DFT results

| Compound | Functional | Remark | Result |
|---|---|---|---|
| an O vacancy in amorphous In-Al oxide (In:Al = 2:1) | DFT-r2SCAN | a learned potential made the glass; not checked against measurements; the RPA puts such levels lower in energy; leaves out sites that trap nothing; some of its traps are shallow in r2SCAN, and may ionise in a larger cell | standard deviation of the (+2/0) charge transition level over sites 0.44 eV; site-to-site variation (standard deviation) of the +2/0 level, after any energetically favorable hop at each charge 0.23 eV; σ[ε(+2/0)] over sites, both charges kept on one site 0.26 eV |
| interstitial H in amorphous In-Ti-O with an In/Ti atomic ratio of 5/1 | DD-PBE0 | a learned potential made the glass; not checked against measurements; single trapped electrons weren't searched, and may be lower in hybrids; some of its traps are shallow in r2SCAN, and may ionise in a larger cell | standard deviation of the (+1/-1) charge transition level over sites 0.21 eV; site-to-site variation (standard deviation) of the +1/-1 level, after any energetically favorable hop at each charge 0.20 eV |
| fluorine substituting for oxygen in amorphous gallium zinc oxide with Ga:Zn = 1:2 | DD-PBE0 | a learned potential made the glass; not checked against measurements; some of its traps are shallow in r2SCAN, and may ionise in a larger cell | standard deviation of the (+1/-1) charge transition level over sites 0.28 eV |